First-principles data

polar orthorhombic ZrO2 (space group 29) with cation-site Eu at 6.25% and compensating O vacancies on 1.56% of the O sublattice, unstressed, disorder represented by a single Zr30Eu2O63 quasirandom cell / HSE (remark: not checked against measurements) / lattice constant a: 5.276 Å / lattice constant b: 5.087 Å / lattice constant c: 5.125 Å
Mo(110)/monoclinic HfO2(010)/Mo(110) with an excess of 5.6 O atoms nm⁻², O atom (bonded to 3 Hf at 2.04 to 2.13 Å; 2.6 Å from the defect's centre; 3.8 Å into the monoclinic HfO2(010) from the electrode's outer plane) at interstitial H (1.6 Å into the monoclinic HfO2(010) from the electrode's outer plane) in a stack / r²SCAN (remark: one small model of the interface) / Bader charge of O (ground state): -1.34 e / gain of electrons on the atom with a core hole (in the bands within about 1 eV of the Fermi level): 0.00
h-BN, point defect V_N, net magnetization 0 μB (q = +1), 1 μB (q = 0) / HISS (remark: such values missed their lab check) / emission width at 0 K (electron capture at charge +1): 0.39 eV / emission width at 0 K (hole capture at charge 0): 0.62 eV
monoclinic HfO2 (P21/c), Y on Hf's site next to interstitial Li, charge +1, spin 1/2, about C1 symmetry, nucleus: O with 3 Hf at 2.03 to 2.18 Å, 2.75 Å from the atom with the most spin / PBEsol on HSE06 geometries (remark: a lower, rearranged state exists; the sign means little, as η is near 1) / quadrupole coupling eQVzz/h of ¹⁷O: -1.32 MHz
cubic BAs, Si_As-V_B pair, lowest-energy configuration for each charge state / r²SCAN (remark: not checked against measurements) / lowest principal value of the elastic dipole (positive if it expands the crystal) (charge 0): -5.3 eV / middle principal value of the elastic dipole (positive if it expands the crystal) (charge 0): 0.1 eV / highest principal value of the elastic dipole (positive if it expands the crystal) (charge 0): 0.1 eV
near-interface V_W in a-HfO2/1L WSe2, 3.2 Å into monolayer WSe2 from interface 1, site bonded to 6 Se / TASK (remark: one site in one model; one charge is only metastable; the defect moves or rebonds away from this site; not converged with the cell's size; the same calculation in HSE06 missed its lab check) / transition level above valence band of monolayer WSe2 (+3/+2): -0.15 eV
zircon (ZrSiO4), P_Si-P_Si pair, Cs-symmetric defect, net charge 0 / HSE06 at r2SCAN's lattice (remark: the structure may be metastable in r2SCAN) / mean distance from P to 4 O neighbours (for the defect's P with the shorter distance to its nearest O): 1.540 Å / mean distance from P to 3 O neighbours (for the defect's P with the longer distance to its nearest O): 1.576 Å
clean Ge(001)-(2×1), reaction H2S(g) → SH* + H* (dissociative adsorption) at the two atoms of one dimer (bare Ge and bare Ge), surface supercell of 2.56 nm² / r2SCAN+rVV10 / S-Ge distance at the transition state (a bond that the reaction forms): 2.42 Å / H-Ge distance at the transition state (a bond that the reaction forms): 1.89 Å / S-H distance at the transition state (a bond that the reaction breaks): 1.64 Å / lower bound on the transition state's imaginary frequency: 786 cm-1
α-quartz SiO2(0001) covered with geminal silanols at a density of 9.7 nm⁻², band of the O-H stretch of weakly hydrogen-bonded OH bonded to Si (one mode per cell) at the reacting site after the step O-H* + HfCl4 → O-HfCl3* + HCl, simulation cell of 1.4 nm² / rev-vdW-DF2 (remark: not checked against measurements; the product may have lower forms) / infrared intensity (per cell, field normal to the surface): 72 km/mol
pristine (110) surface of rutile GeO2, ordered monolayer of the amine C18H39N (R-NH2 → RNH2*, R = octadecyl), Γ = 4.2 molecules nm⁻², 3/cell / optB88-vdW on rev-vdW-DF2 geometries (remark: this kind of calculation missed its lab check; sensitive to the slab's thickness; such changes were mostly too negative; not every molecule is bonded to the surface) / change in work function on coating (the step in the vacuum level, with no band bending): -2.99 eV
hydroxylated α-Al2O3(0001), with 15.3 bridging OH per nm², reaction O-H* + O-Hf(OH)3* → (O)2Hf(OH)2* + H2O (condensation; following O-H* + HfCl4 → O-HfCl3* + HCl and then O-HfCl3* + H2O → O-HfCl2(OH)* + HCl and then O-HfCl2(OH)* + H2O → O-HfCl(OH)2* + HCl and then O-HfCl(OH)2* + H2O → O-Hf(OH)3* + HCl; the grafted Hf is bonded to one O and two OH of the surface), 1.37 nm² cell / HSE06-D3(BJ)//r2SCAN+rVV10 (remark: not checked against measurements) / reaction energy (to the separated products, at the best site found): 1.02 eV
diamond cubic Si (No. 227), Al_Si-Te_Si pair, lowest-energy configuration for each charge state / HSE (remark: a charge isn't stable at this strain) / transition level above the valence band top at -2% biaxial strain in the (001) plane in the most favourable orientation (+1/0): 0.904 eV / transition level above the valence band top at +2% biaxial strain in the (001) plane in the most favourable orientation (+1/0): 0.862 eV
aqueous wet-etch step cleaving the Ti-N bond of TiF3-NHTi(OH)3 with HO2⁻ as an intact O-O-bonded species, TiF3-NHTi(OH)3 representing the oxidised surface of Ti nitride, 3 additional explicit waters, etchant concentration 1 mol/L, via initial coordination of the entering group to the metal / B3LYP-D4/C-PCM (remark: this method missed its lab check; the metal has fewer neighbors than in many solids, so may react far more easily than its film; the metal may hold too few waters; ωB97M-V's barriers on metals are below measured ones; forms with a further bridge, which can be much lower, were left out) / Gibbs energy rise at 25 °C (between the two points that set ωB97M-V's barrier): 12.9 kJ/mol
amorphous In-Ga-Zn oxide (In:Ga:Zn = 2:1:2), In atom (bonded to 5 O; 3.85 Å from the defect) (the lower in shift of 2 such) at an O vacancy holding one H (charge +1; as H on metal; the missing O was bonded to 2 In and 1 Ga; nearest metals In at 2.0 Å, Ga at 2.0 Å, In at 2.1 Å, Ga at 3.2 Å and Zn at 3.6 Å) / r²SCAN (remark: not checked against measurements; a learned potential made the glass; includes a lasting rearrangement of the glass; without the cell's charged background, about 0.2 eV higher per unit of positive charge; with the core hole its sign may differ) / initial-state In 1s binding-energy shift (relative to its element's mean in the defect-free film): -0.35 eV / initial-state In 1s binding-energy shift (relative to the same atom without the defect): -0.14 eV
non-crystalline Ga-Zn oxide of metal composition Ga:Zn = 1:2, undefected host, quenched structure no. 5 / r2SCAN ΔSCF (remark: such values missed their lab check; a learned potential made the glass) / change in the mean binding-energy difference O 1s less Ga 2p (relative to crystalline β-Ga2O3): -0.05 eV / change in the mean binding-energy difference O 1s less Zn 2p (relative to crystalline ZnO): -0.19 eV
indium gallium zinc oxide (InGaZnO4) (No. 10), Al_Ga-F_i pair, cation-ordered cell, M = 2 μB at charge +1, M = 1 μB at charge 0 / DD-r2SCAN (remark: the same atoms are lower as another defect) / mass-weighted displacement ΔQ between the charge states (+1/0): 3.64 amu^½ Å / largest displacement of an atom between the charge states (+1/0): 0.26 Å
[Hf(C6H5O)(OH)(H2O)6]²⁺ in aqueous solution, dodecahedral, singlet, ligand bound by 1 phenolic O; ligand, in any protonation state: phenolate / B3LYP-D4/C-PCM with 12 explicit outer waters / mean bond length from Hf to the ligand's phenolic O: 2.014 Å / mean bond length from Hf to hydroxide: 2.075 Å / mean bond length from Hf to water: 2.311 Å / number of hydrogen bonds donated to the outer waters: 11 / number of hydrogen bonds accepted from the outer waters: 3
(0001)-oriented GaN with −3.0% in-plane lattice strain and an otherwise H-covered surface, reaction NH3(g) + CH3* → NH2* + CH4(g) (exchange with a surface group; the molecule's H atom bonds to the surface group's C atom, and the rest of the molecule stays on the surface) at a surface Ga atom, 3/4 ML H, with an H-terminated Ga neighbour, 0.99 nm² supercell / r2SCAN+rVV10 / zero-point correction to the activation barrier (from the adsorbed state): -0.17 eV / zero-point correction to the transition-state energy (relative to the separated reactants): -0.02 eV / zero-point correction to the adsorption energy before reaction: 0.15 eV / zero-point correction to the reaction energy (from the separated reactants to the separated products): 0.04 eV
gas-phase protolysis WH2Cp2 + PH3 → WH(PH2)Cp2 + H2 / ωB97X-D3(BJ) / reaction entropy at 298 K and 1 bar: -26.8 J/(mol K) / zero-point contribution to the reaction enthalpy: -7.4 kJ/mol
YCl(NiPr2)⁺ (rearranged) + Cl + 2e⁻ channel in the electron ionization of gas-phase YCl2(NiPr2) / PBE0-D3(BJ)//ωB97X-D3(BJ) (remark: not checked against measurements) / thermochemical threshold energy at 0 K: 10.68 eV
aqueous reaction of [Mn(C6H5O7)(H2O)4]⁻ with H2O to give [Mn(C6H5O7)(OH)(H2O)4]²⁻ and H⁺, ligand, in any protonation state: citrate / PBE0-D3(BJ)/SMD//B3LYP-D4 with 12 explicit outer waters (remark: the same calculation in ωB97M-V/SMD missed its lab check; the method's mean absolute error on like measurements is 2.2 log units) / pKa at 25 °C: 12.8
clean (110) surface of molybdenum, band of the bend of CH bonded to two C and two Mo (mixed with the C-C stretch of CH bonded to two C and Mo; the highest in wavenumber of 7 such; one mode per cell) at the reacting site before the step C5H5* → C5H4* + H* (earlier: Cp is adsorbed alone), simulation cell of 1.1 nm² / rev-vdW-DF2 (remark: not checked against measurements) / infrared intensity (per cell, field normal to the surface): 0.0 km/mol
ZnO(10-10) (wurtzite), hydroxylated, with 3.0 terminal OH/nm², 3.0 bridging OH/nm² and 3.0 H2O/nm², Si atom (in C4H13N2Si; bonded to H and 2 N, and to O of the surface) of the adsorbed product of the step O-H* + SiH(NMe2)3 → O-SiH(NMe2)2* + HNMe2, coverage = 0.75/nm2 / HSE06 ΔSCF on r2SCAN+rVV10 geometries (remark: not checked against measurements; the product may have lower forms) / core-level Si 2p3/2 binding-energy shift (relative to Si bonded to H and 3 N in gaseous SiH(NMe2)3): -0.39 eV
amorphous 1:4:1 indium-gallium-zinc oxide, O atom (bonded to 2 In and 1 Ga; 2.70 Å from the defect) at interstitial H (charge -1; as H on metal; nearest metals Ga at 1.6 Å, Zn at 1.8 Å, Ga at 2.8 Å, Ga at 2.9 Å and In at 3.1 Å) / HSE06 on r2SCAN geometries (remark: such values missed their lab check; a learned potential made the glass; usually not the lowest form at this charge; includes a lasting rearrangement of the glass) / quadrupole coupling C_Q of ¹⁷O: 5.43 MHz